Calculated properties

## gaseous CH2=C=O, name: ketene
ωB97X-D3(BJ) results
zero-point vibrational energy (ZPVE): 0.869 eV
lowest harmonic vibrational frequency: 447 1/cm
maximum harmonic wavenumber ν̃_max: 3316 1/cm